DFT results

Ta₂CrMo in P4/mmm was studied in MACE-MPA-0 (machine-learned potential), where its C44 equals 67.14 GPa, its Voigt-Reuss-Hill Poisson ratio ν_VRH equals 0.341, its longitudinal wave velocity of the polycrystalline aggregate equals 5.484 km/s, its transverse sound velocity v_t of the polycrystalline aggregate equals 2.693 km/s and its θ_D from the mean sound velocity equals 356.7 K.
CsHgAlCl6 in P312 was studied in PET-OMat-S (machine-learned potential), where its C44 equals 5.35 GPa, its Voigt-Reuss-Hill Poisson ratio ν_VRH equals 0.358, its longitudinal wave velocity of the polycrystalline aggregate equals 2.636 km/s, its transverse sound velocity v_t of the polycrystalline aggregate equals 1.241 km/s and its θ_D from the mean sound velocity equals 129.2 K.
Within SevenNet-l3i5 (machine-learned potential), Y₅P in R3̄m is found to have a C44 of 18.92 GPa, a Voigt-Reuss-Hill Poisson ratio ν_VRH of 0.319, a longitudinal wave velocity of the polycrystalline aggregate of 3.907 km/s, a transverse sound velocity v_t of the polycrystalline aggregate of 2.015 km/s and a θ_D from the mean sound velocity of 216.2 K.
Within PET-OMat-S (machine-learned potential), SrAuAs in P6₃/mmc is found to have a C44 of 24.24 GPa, a Voigt-Reuss-Hill Poisson ratio ν_VRH of 0.272, a longitudinal wave velocity of the polycrystalline aggregate of 3.511 km/s, a transverse sound velocity v_t of the polycrystalline aggregate of 1.965 km/s and a θ_D from the mean sound velocity of 221.2 K.